Computed values

ScAlO3 (scandium aluminate) in R-3, #148 by r²SCAN → bulk modulus 217 GPa [experiment: ScAlO3 (orthorhombic perovskite, Pnma): bulk modulus = 232 GPa (298 K)]